Simulation summary

PET-OMat-S (machine-learned potential) predicts that TaAu2Pd (Pmmn) has a modulus of rigidity (Hill average) of 61.29 GPa, a modulus of elasticity (Hill average) of 165.8 GPa, a Poisson's ratio (Hill) of 0.353, a polycrystalline P-wave velocity of 4.013 km/s, a polycrystalline shear wave velocity of 1.914 km/s and a Debye temperature (elastic) of 249.7 K.
r²SCAN+SOC gives Au2 P1 Rb1 Se4 (I222) (+1.5% equibiaxial strain in (001)) a volume per atom of 30.2 Å³ per atom.
LDA gives Be1 P1 Pb1 Sb1 (Cc) (constrained to the BeSnPSb lattice) a density of states within about 0.2 eV of the Fermi energy of 0.105 states/eV per atom.
PBEsol gives CuAlTe2 (I-42d) (-2.25% uniaxial strain along [001]) a volume per atom of 26.7 Å³ per atom.
HSE06 gives Hf1 Rh4 Si1 Zn2 (P4/mmm) an elastic constant C<sub>33</sub> of 277.6 GPa, an elastic constant C<sub>44</sub> of 91.34 GPa, a Poisson's ratio (Hill) of 0.326, a polycrystalline P-wave velocity of 5.419 km/s, a polycrystalline shear wave velocity of 2.756 km/s and a Debye temperature (elastic) of 382.5 K.
DD-r²SCANH gives Ca2 Cl3 Cs2 F1 H2 (Cmme) a calculated energy band gap of 6.63 eV.
r²SCAN+D3(BJ) gives C18H10Se2 (P21/c) a min. optical phonon freq. at Γ (imag. as negative) of 43.54 1/cm.
PET-OMat-S (machine-learned potential) gives Fe1 Te6 Ti3 (R-3) (remark: without LO-TO splitting) an ω<sub>max</sub>(Γ) of 250 1/cm.
optB88-vdW gives Ag5 Al2 (I4/mmm) (at 7.5 GPa) a volume per atom of 15.8 Å³ per atom.
MACE-MPA-0 (machine-learned potential) predicts that Al1 La2 Mn1 O6 (P4/mmm) has an elastic constant C<sub>44</sub> of 100.4 GPa, a Poisson's ratio (Hill) of 0.356, a polycrystalline P-wave velocity of 6.233 km/s, a polycrystalline shear wave velocity of 2.947 km/s and a Debye temperature (elastic) of 435.0 K.
HSE03 predicts that Cd3 Hg1 S3 Se1 (Ima2) (remark: doubtful: it includes the strain energy of another functional's geometry) has an E − E(Amm2 ordering) of 3.317 meV per atom.
WC gives YCuSTe (P21/c) (remark: doubtful: it includes the strain energy of another functional's geometry) a formation energy from the elements of -1.25 eV per atom.
r2SCAN gives α-Bi<sub>2</sub>Te<sub>3</sub> a directional harmonic mean hole mass ⟨1/m<sub>h</sub>*⟩⁻¹ of 0.149 m₀. In experiments on Bi2Te3 (R-3m), the hole mass is 0.21 m_e (300 K).
r2SCAN gives Cd1 Pb1 Sn4 Te6 (P2/m) (at 6 GPa) an a-axis lattice constant of 7.522 Å, a unit-cell edge length b of 4.338 Å, a c of 10.59 Å, a volumetric mass density of 7.497 g/cc, a mean distance to the closest neighbouring atom of 3.041 Å and a mean distance d<sub>avg</sub> of the 6 nearest atoms from the Te site of 3.066 Å.
WC predicts that Cl6 Ga1 W1 (F-43m) has a density of states within about 0.2 eV of the Fermi energy of 0.854 states/eV per atom.
r²SCAN-L predicts that Ag5 La1 S4 (C2/m) has a formation energy from the elements of -0.68 eV per atom.